Calculated properties

Nb2LiNaSe4 (P-3m1, #164) (T/K = 300) was studied in r²SCAN, where its force from third-order IFCs as % of that from second-order IFCs at classical thermal displacements equals 16, its 4ph percentage of the scattering rate of heat-carrying modes equals 7 and its 100 × κC/(κP + κC) equals 2.
Within r2SCAN+U, NiCrO4·H2O (C2/c) (at 300 K) is found to have a force from third-order IFCs as % of that from second-order IFCs at classical thermal displacements of 16, a 4ph percentage of the scattering rate of heat-carrying modes of 32 and a 100 × κC/(κP + κC) of 12.
MnCoSe2 (P-4m2, #115) (T/K = 300) was studied in r2SCAN+rVV10, where its force from third-order IFCs as % of that from second-order IFCs at classical thermal displacements equals 22, its 4ph percentage of the scattering rate of heat-carrying modes equals 18 and its 100 × κC/(κP + κC) equals 1.
BaSiP2O8 (C2/m, #12) (T/K = 300) was studied in r²SCAN, where its force from third-order IFCs as % of that from second-order IFCs at classical thermal displacements equals 12, its 4ph percentage of the scattering rate of heat-carrying modes equals 11 and its 100 × κC/(κP + κC) equals 6.
IrMg3O6 (R-3, #148) (T/K = 600) was studied in r²SCAN, where its force from third-order IFCs as % of that from second-order IFCs at classical thermal displacements equals 22, its 4ph percentage of the scattering rate of heat-carrying modes equals 9 and its 100 × κC/(κP + κC) equals 28.
Within r2SCAN+U, MnYGeO5 (P-1, #2) (T/K = 600) is found to have a force from third-order IFCs as % of that from second-order IFCs at classical thermal displacements of 20, a 4ph percentage of the scattering rate of heat-carrying modes of 21 and a 100 × κC/(κP + κC) of 31.
Within r²SCAN, La2SiO7C (P-1, #2) (T/K = 300) is found to have a force from third-order IFCs as % of that from second-order IFCs at classical thermal displacements of 13, a 4ph percentage of the scattering rate of heat-carrying modes of 13 and a 100 × κC/(κP + κC) of 15.
Within r²SCAN, double perovskite RuDySr2O6 (T/K = 300) is found to have a force from third-order IFCs as % of that from second-order IFCs at classical thermal displacements of 15, a 4ph percentage of the scattering rate of heat-carrying modes of 9 and a 100 × κC/(κP + κC) of 13.
MgMn2F6 (P42/mnm) (at 300 K) was studied in r2SCAN+U, where its force from third-order IFCs as % of that from second-order IFCs at classical thermal displacements equals 22, its 4ph percentage of the scattering rate of heat-carrying modes equals 11 and its 100 × κC/(κP + κC) equals 10.
Zn2GeSiN4 (I-4) (at 600 K) was studied in r²SCAN, where its force from third-order IFCs as % of that from second-order IFCs at classical thermal displacements equals 18, its 4ph percentage of the scattering rate of heat-carrying modes equals 8 and its 100 × κC/(κP + κC) equals 1.
MnSbS2Br (C2/m, #12) (T/K = 300) was studied in r2SCAN+rVV10, where its force from third-order IFCs as % of that from second-order IFCs at classical thermal displacements equals 19, its 4ph percentage of the scattering rate of heat-carrying modes equals 11 and its 100 × κC/(κP + κC) equals 14.
Within r²SCAN, Sr2SnO9P2 (C2/c, #15) (T/K = 300) is found to have a force from third-order IFCs as % of that from second-order IFCs at classical thermal displacements of 14, a 4ph percentage of the scattering rate of heat-carrying modes of 16 and a 100 × κC/(κP + κC) of 25.
Within r²SCAN, Al4SnS7 (Pmn21) (at 600 K) is found to have a force from third-order IFCs as % of that from second-order IFCs at classical thermal displacements of 24, a 4ph percentage of the scattering rate of heat-carrying modes of 16 and a 100 × κC/(κP + κC) of 14.
pyrochlore Mn2Lu2O7 (T/K = 300) was studied in r2SCAN+U, where its force from third-order IFCs as % of that from second-order IFCs at classical thermal displacements equals 13, its 4ph percentage of the scattering rate of heat-carrying modes equals 17 and its 100 × κC/(κP + κC) equals 13.
ZnWO4 (P2/c) (at 600 K) was studied in r²SCAN, where its force from third-order IFCs as % of that from second-order IFCs at classical thermal displacements equals 20, its 4ph percentage of the scattering rate of heat-carrying modes equals 15 and its 100 × κC/(κP + κC) equals 23.
L21 AlTaFe2 (T/K = 600) was studied in r²SCAN, where its force from third-order IFCs as % of that from second-order IFCs at classical thermal displacements equals 12, its 4ph percentage of the scattering rate of heat-carrying modes equals 3 and its 100 × κC/(κP + κC) equals 1.
Ge2TeS2 (Cc, #9) (T/K = 600) was studied in r2SCAN+rVV10, where its force from third-order IFCs as % of that from second-order IFCs at classical thermal displacements equals 25, its 4ph percentage of the scattering rate of heat-carrying modes equals 34 and its 100 × κC/(κP + κC) equals 38.
Bi2NdO4Cl (P4/mmm, #123) (T/K = 300) was studied in r²SCAN, where its force from third-order IFCs as % of that from second-order IFCs at classical thermal displacements equals 15, its 4ph percentage of the scattering rate of heat-carrying modes equals 12 and its 100 × κC/(κP + κC) equals 4.
Within r2SCAN+rVV10, Al2SrSb2 (R-3m, #166) (T/K = 300) is found to have a force from third-order IFCs as % of that from second-order IFCs at classical thermal displacements of 20, a 4ph percentage of the scattering rate of heat-carrying modes of 14 and a 100 × κC/(κP + κC) of 1.
Cu2MgSiSe2S2 (C2) (at 600 K) was studied in r²SCAN, where its force from third-order IFCs as % of that from second-order IFCs at classical thermal displacements equals 28, its 4ph percentage of the scattering rate of heat-carrying modes equals 22 and its 100 × κC/(κP + κC) equals 9.
Within r²SCAN, lithium indium double tungstate (C2/c, #15) (T/K = 600) is found to have a force from third-order IFCs as % of that from second-order IFCs at classical thermal displacements of 20, a 4ph percentage of the scattering rate of heat-carrying modes of 13 and a 100 × κC/(κP + κC) of 28.
AlMgLiH6 (P321, #150) (T/K = 300) was studied in r²SCAN, where its force from third-order IFCs as % of that from second-order IFCs at classical thermal displacements equals 20, its 4ph percentage of the scattering rate of heat-carrying modes equals 4 and its 100 × κC/(κP + κC) equals 3.
TaAl3Sr3Si2O14 (P321, #150) (T/K = 300) was studied in r²SCAN, where its force from third-order IFCs as % of that from second-order IFCs at classical thermal displacements equals 14, its 4ph percentage of the scattering rate of heat-carrying modes equals 9 and its 100 × κC/(κP + κC) equals 18.
Within r²SCAN, matlockite-type calcium hydride chloride (T/K = 600) is found to have a force from third-order IFCs as % of that from second-order IFCs at classical thermal displacements of 25, a 4ph percentage of the scattering rate of heat-carrying modes of 27 and a 100 × κC/(κP + κC) of 13.